## cubic ordered In$_{0.25}$Al$_{0.75}$As (space group P-43m), phosphorus dopant on an indium site, an ordered alloy
DD-RSH-CAM results
nearest-neighbour P–As distance, charge state +2: 2.38 Å
distance of the P atom from the lattice site, charge +2: 0.02 Å
nearest-neighbour P–As distance, charge state 0: 2.51 Å
distance of the P atom from the lattice site, charge 0: 0.01 Å
nearest-neighbour P–As distance, charge state -1: 2.40 Å
distance of the P atom from the lattice site, charge -1: 1.14 Å